Calculated properties

We ran rev-vdW-DF2 on WNbSe4 [Cm, #8] and found that its formation energy is -0.71 eV atom⁻¹.
When LaVSe4 [P2/m] is calculated with rVV10 (remark: doubtful: it includes the strain energy of another functional's geometry), the formation energy is -0.91 eV atom⁻¹.
We ran DFT-r2SCAN on In4YSc3N8 [P3m1] and found that its formation energy is -1.00 eV atom⁻¹.
When CdSn3S4 [P4mm] is calculated with SevenNet-l3i5 (machine-learned potential) (remark: doubtful: it includes the strain energy of another functional's geometry), the formation energy is -0.30 eV atom⁻¹.